revTPSS gives an YSc2InN4(100) slab (space group I-4m2) (film 9.3 angstroms in thickness) an electron affinity of 2.5 eV. DFT-PBE gives the (0001) face of TaGe2 (tantalum digermanide) (space group P6222) (film 13.5 angstroms in thickness) a N(E) within ~0.2 eV of EF of 0.627 states/eV per atom. DFT-PBEsol gives the (11-20) surface of NiAuCu2In2 (space group P3m1) (8.8 Å film) a mean nearest-neighbour distance of 2.583 Å, a film thickness measured between the outermost atomic centers of 7.396 Å and a shortest interatomic distance of 2.481 Å. DFT-r2SCAN predicts that SnSiGe2 (space group Cm) has a N(E) within ~0.4 eV of EF of 0.056 states/eV per atom. optB88-vdW predicts that the neutral point defect V_Al in beta-lithium aluminide (space group Fd-3m) (aluminum-rich, 32 atoms/cell) (remark: doubtful: it includes the strain energy of another functional's geometry) has a defect formation energy of 0.9 eV. PBE+D3(BJ) predicts that a two-dimensional (2D) nanosheet of SnCuO2 (space group P4mm) (layer number N = 1) has a vacuum work function of 5.0 eV. PBEsol+D3(BJ) gives the neutral point defect V_Al (site 2 of 4) in Ga4Al4P7As (space group P3m1) (vs. pure elements, 48 atoms/cell) (remark: doubtful: it includes the strain energy of another functional's geometry) a defect formation energy of 5.0 eV. HSE03 gives a sheet of Sb2Se2S (remark: doubtful) an electron affinity of 4.4 eV. Experimentally, bulk ZrO2 (tetragonal, P42/nmc) has a band gap of 5.8 eV. HSE06@PBE predicts that the (100) face of ZrO2 (zirconium dioxide) (space group P42/nmc) (film 3.6 angstroms in thickness) has a computed electronic band gap of 5.4 eV. optB88-vdW gives Hf2Ti2N4Br3Cl (space group Pm) a ΔE_mix vs. P21/m HfTiN2Cl2 and P21/m HfTiN2Br2 of -3.287 meV atom⁻¹. PBE+D3(BJ) gives the neutral point defect V_Se in NbWS3Se (space group P3m1) (24 atoms per supercell) a N(E) within ~0.4 eV of EF of 0.271 states/eV per atom. PET-OMat-S (machine-learned potential) predicts that a GaAlN2(11-20) slab (space group P3m1) (film 7.9 angstroms in thickness) has a surface energy per unit area of 2.0 J/m^2. Measurements on ZnTiO3 (R-3) find a = 5.079, c = 13.927 Å (ilmenite). DFT-PBEsol gives ilmenite-type zinc metatitanate an a-axis length of 5.064 Å and a length of lattice vector c of 13.83 Å. MS2 predicts that a sheet of Ge3H (with Br for the outermost H) has a VBM depth below vacuum of 5.7 eV. DFT-PBEsol gives the neutral point defect V_Ta in TaMo2CrN4 (space group P-6m2) (vs. pure elements, 32 atoms/cell) a defect formation energy of 3.2 eV. DFT-PBE gives rock-salt lanthanum arsenide a N(E) within ~0.4 eV of EF of 0.151 states/eV per atom. Measurements on CdS (P63mc) find a band gap of 2.42 eV (hexagonal). PBEsol+D3 gives greenockite (cadmium sulphide) a computed electronic band gap of 1.4 eV. DFT-PBE gives the neutral point defect Si_Ni in W2Ni3Si (space group P63/mmc) (36 atoms per supercell) (remark: doubtful) a net spin magnetic moment per cell of 1.886 μ_B. PBE+D3(BJ) gives a two-dimensional (2D) nanosheet of InSbSTe2 (space group R3m) (3 layers thick) (remark: doubtful) a VBM depth below vacuum of 5.1 eV. DFT (LDA) predicts that a PdAuIn4Sb4(010) slab (space group C222) (film 5.9 angstroms in thickness) has a vacuum work function of 4.3 eV. DFT-PBE predicts that Mg2Zn4SSe5 (space group P3m1) has a formation energy per atom of -0.9 eV atom⁻¹. DFT (LDA) predicts that Si5C3 (space group P-43m) has a bulk elastic modulus of 172 GPa. DFT-r2SCAN predicts that a neutral Sn vacancy in La5Sn3 (space group P63/mcm) (32-atom cell) has an average displacement of first-nearest-neighbor atoms away from the defect site of 0.028 Å and a maximum atomic displacement in the host lattice of 0.137 Å. PBE+D3(BJ) predicts that In2Ga6Te2SbSe5 (space group Cm) (distant pair) has a minimum Sb–Sb separation of 6.889 Å.